Simulation summary

| compound | system | theory | remark | nuclear quadrupole coupling constant C_Q of ¹⁷O [MHz] | EFG asymmetry parameter η |
|---|---|---|---|---|---|
| amorphous InGaZnO4 of low density (5.53 g/cm³) | O atom (bonded to 2 In and 1 Ga; 2.83 Å from the defect) at interstitial H (charge -1; as H on metal; nearest metals In at 1.9 Å, In at 2.0 Å, In at 3.6 Å, In at 3.7 Å and In at 3.7 Å) | r2SCAN meta-GGA | such values missed their lab check; a learned potential made the glass; usually not the lowest form at this charge | 4.34 | 0.33 |